Computed values

Ca5Zn4Ge (#123); r2SCAN+SOC; density of states N(E) averaged over approximately EF ± 0.2 eV: 0.598 states/eV per atom
WMoC (P-3m1), (10-10) surface, 5.3 Å film; LDA; density of states N(E) averaged over approximately EF ± 0.2 eV: 0.874 states/eV per atom
Zr2Pt2Ga (#15); vdW-DF2; density of states N(E) averaged over approximately EF ± 0.2 eV: 0.792 states/eV per atom
IrNiCu2 (#99), (110) face, film thickness 5.5 Å; MGGAC; density of states N(E) averaged over approximately EF ± 0.2 eV: 1.080 states/eV per atom
WNi2 (P6/mmm), (10-10) surface, 10.5 Å film; LDA; density of states N(E) averaged over approximately EF ± 0.2 eV: 0.944 states/eV per atom
Co3CuAl4 (#10), (110) face, film thickness 6.9 Å; PBEsol; density of states N(E) averaged over approximately EF ± 0.2 eV: 0.741 states/eV per atom
CaScTaIr2 (#119), (100) face, film thickness 8.7 Å; r2SCAN; density of states N(E) averaged over approximately EF ± 0.2 eV: 0.816 states/eV per atom
CaZn2AlSi (#44); r2SCAN; density of states N(E) averaged over approximately EF ± 0.2 eV: 0.194 states/eV per atom
Ni2AgSi (P4/mmm); HSE06; density of states N(E) averaged over approximately EF ± 0.2 eV: 0.249 states/eV per atom; average vF: 8.085 10⁵ m/s
WVO4 (Pmn21), (010) surface, 9.4 Å film; rev-vdW-DF2+U; density of states N(E) averaged over approximately EF ± 0.2 eV: 0.387 states/eV per atom; spin polarization ratio near the Fermi energy: 34.86 %; maximum local spin moment: 1.857 Bohr magnetons
Zr2Ti2C3N (#166), (11-20) face, film thickness 7.9 Å; r2SCAN; density of states N(E) averaged over approximately EF ± 0.2 eV: 0.270 states/eV per atom
TaW2Mo (#216), (110) face, film thickness 9.0 Å; HLE17 (remark: doubtful); density of states N(E) averaged over approximately EF ± 0.2 eV: 0.694 states/eV per atom
Pt2GeBi (#57), (010) face, film thickness 10.9 Å; HSE12; density of states N(E) averaged over approximately EF ± 0.2 eV: 0.391 states/eV per atom
MoPt5 (P-62m), (10-10) surface, 8.3 Å film; r2SCAN+SOC; density of states N(E) averaged over approximately EF ± 0.2 eV: 1.061 states/eV per atom
CrIr5 (P-62m), (10-10) surface, 16.2 Å film; r2SCAN-L; density of states N(E) averaged over approximately EF ± 0.2 eV: 1.131 states/eV per atom
MgIr8 (#139), (110) face, film thickness 11.5 Å; r2SCAN+D3(BJ); density of states N(E) averaged over approximately EF ± 0.2 eV: 1.048 states/eV per atom
Rh2CoSe6, slab cut parallel to the (100) plane, ≈9-Å-thick layer, indices in the ordered crystal's lattice basis; LDA (remark: doubtful: the average over energy may be far from the value at the Fermi level itself, and can even change the other way); density of states N(E) averaged over approximately EF ± 0.2 eV: 0.661 states/eV per atom
ZrTiCu (P4/nmm); HSE06; density of states N(E) averaged over approximately EF ± 0.2 eV: 0.446 states/eV per atom
ScNbSi (#129), (100) face, film thickness 9.6 Å; r2SCAN+rVV10; density of states N(E) averaged over approximately EF ± 0.2 eV: 1.056 states/eV per atom
Ti2In5, slab cut parallel to the (100) plane, t ≈ 10 Å, outermost In atoms replaced with Cd; HSE06 (remark: doubtful); density of states N(E) averaged over approximately EF ± 0.2 eV: 0.368 states/eV per atom
Rh2Ni3 (#71), (001) face, film thickness 6.4 Å; r2SCAN; density of states N(E) averaged over approximately EF ± 0.2 eV: 1.083 states/eV per atom; spin polarization ratio near the Fermi energy: -64.54 %; maximum local spin moment: 1.123 Bohr magnetons
HfTiTaPd (P4mm), (110) surface, 9.1 Å film; r2SCAN+SOC; density of states N(E) averaged over approximately EF ± 0.2 eV: 1.014 states/eV per atom
In5As2Sb3 (C2/m), (110) surface, 7.8 Å film; HSE12s (remark: doubtful: the cells may differ in a second way, such as a distortion that only some of them made, so their differences needn't come from the stated change); density of states N(E) averaged over approximately EF ± 0.2 eV: 0.151 states/eV per atom
Sr3RhIn3Sn2 (#189); PBEsol; density of states N(E) averaged over approximately EF ± 0.2 eV: 0.643 states/eV per atom
Y2CuAl3 (#194), (10-10) face, film thickness 4.8 Å; r2SCAN+D3(BJ)-ATM; density of states N(E) averaged over approximately EF ± 0.2 eV: 0.855 states/eV per atom
Ti4FeRh (#123), (101) face, film thickness 5.7 Å; HSE06; density of states N(E) averaged over approximately EF ± 0.2 eV: 0.641 states/eV per atom
MnNi2 (#141), (001) face, film thickness 21.5 Å; HSEsol; density of states N(E) averaged over approximately EF ± 0.2 eV: 0.252 states/eV per atom; spin polarization ratio near the Fermi energy: -20.03 %; maximum local spin moment: 4.120 Bohr magnetons
BaMg2Ag2Ga2 (R-3m); r2SCAN+SOC; density of states N(E) averaged over approximately EF ± 0.2 eV: 0.527 states/eV per atom
Nb3In (#123); OFR2; density of states N(E) averaged over approximately EF ± 0.2 eV: 0.640 states/eV per atom
Ca6ZnAl (#139), (100) face, film thickness 10.5 Å; PBEsol; density of states N(E) averaged over approximately EF ± 0.2 eV: 0.863 states/eV per atom
Hf2ZrC2N (P3m1), (11-20) surface, 9.8 Å film; r2SCAN; density of states N(E) averaged over approximately EF ± 0.2 eV: 0.284 states/eV per atom
Nb2MoNi (#123), (110) face, film thickness 6.8 Å; HISS; density of states N(E) averaged over approximately EF ± 0.2 eV: 0.666 states/eV per atom